Computed values

Task: estimate the SevenNet-l3i5 (machine-learned potential) result for orthorhombic ZrNb3Si2 (Fmm2).
Answer: atomic volume 17 Å3/atom

Task: estimate the MACE-MPA-0 (machine-learned potential) result for orthorhombic WCo5Pd2 (Fmmm) (remark: without LO-TO splitting).
Answer: highest phonon wavenumber at q = 0 (without LO–TO splitting) 233 cm^-1

Q: What does HSE06 give for hexagonal Zr2CrN (P63/mmc) (remark: not the ground state)?
A: The computed Eg is 0.0 eV.

Q: What does HSE06+D3(BJ) give for monoclinic C4HAs5 (P21/c)?
A: The computed Eg is 1.1 eV.